Calculated properties

N on O's site in amorphous In-Zn oxide (In:Zn = 2:1), at an O site originally bonded to Zn at 1.90 Å, In at 2.05 Å, In at 2.08 Å by HISS (remark: a learned potential made the glass; not checked against measurements, and a related check on crystals missed; a single hole may be bound too weakly; one site in one model; includes a lasting rearrangement of the glass) => E_CBM - E(0/-1) 0.79 eV, E(0/-1) - E_VBM 2.04 eV